KAg3Te2 (P321) / HSE06 / calculated energy gap 1.6 eV
rhombohedral MgMn2Cr2Se6 (R-3) / r2SCAN / calculated energy gap 0.5 eV
monoclinic KLu2InTe4 (C2/m) / HSEsol / calculated energy gap 1.5 eV
tetragonal NaFe2Ge2 (I4/mmm) / PBE / calculated energy gap 0.0 eV
trigonal CuGaTeI (P3m1) / HSE06 / calculated energy gap 1.7 eV
orthorhombic MoSb2O6 (Fmm2) / r²SCANh / calculated energy gap 3.2 eV
Cs3H2 (R32) / r2SCAN / calculated energy gap 0.3 eV
rhombohedral Y5Mg (R32) / r2SCAN / calculated energy gap 0.0 eV
orthorhombic BeAlBO4 (I2_12_12_1) / r2SCAN / calculated energy gap 6.8 eV
cubic dicesium lithium chromicyanide (Fm-3m) / r2SCAN / calculated energy gap 2.8 eV
Lu2MgPt3 (P63/mmc), no spin / r2SCAN / calculated energy gap 0.0 eV
AgAuPS3 (C2) / HSE06 / calculated energy gap 1.6 eV
SC16 copper monochloride / HSE06 / calculated energy gap 2.2 eV; vs observed: CuCl (zincblende, F-43m): band gap 3.43 eV (4.2 K, direct)
orthorhombic CsMgScF6 (Imma) / HSE06 / calculated energy gap 8.6 eV
rhombohedral ordered CsMg0.5Hg0.5F3 (R-3m) / HSEsol / calculated energy gap 5.1 eV
monoclinic Ba2AcNbO6 (P2_1/c) / HSE06 / calculated energy gap 4.6 eV
monoclinic CsLiPtSe3 (P2_1/m) / HSE06 / calculated energy gap 1.2 eV
hexagonal Na2Al2As2O (P-6m2), non-spin-polarized / r2SCAN / calculated energy gap 2.0 eV
BaPdCl4 (P42/mmc) / HSE06 / calculated energy gap 2.9 eV
tetragonal LiBeH2 (P4/mmm) / r2SCAN / calculated energy gap 0.0 eV
tetragonal CoSe (P4/nmm) / HSE06 / calculated energy gap 1.0 eV
tetragonal Cd2ZrF8 (I-42m) / r²SCAN0 / calculated energy gap 8.2 eV
MgCd3Se4 (I-42m) / r²SCAN+rVV10 / calculated energy gap 1.6 eV
monoclinic Na2CdS2 (C2/m) / HSE06 / calculated energy gap 3.0 eV
tetragonal CuGaBr4 (P-42c) / HSE06 / calculated energy gap 3.1 eV
orthorhombic Y2SeS2 (Fddd) / HSE06 / calculated energy gap 2.3 eV
monoclinic LaSb2O5N (Cm) / HSE06 / calculated energy gap 3.8 eV
cubic rubidium tetrahydridoborate (F-43m) / r2SCAN / calculated energy gap 6.5 eV
Ca3Ag2Zn2P4 (P-3m1) / HSE06 / calculated energy gap 0.1 eV
tetragonal CaLu2H6 (I4/mmm) / r2SCAN / calculated energy gap 0.0 eV
tetragonal RaSrSF2 (P4/nmm) / HSE06 / calculated energy gap 4.4 eV
triclinic Lu2NbO5(OH) (P-1) / HSE06 / calculated energy gap 5.0 eV